Computed values

GGA-PBEsol run on Cu2ZnPbO4 (space group C2/m) finished: E_f = -0.83 eV atom⁻¹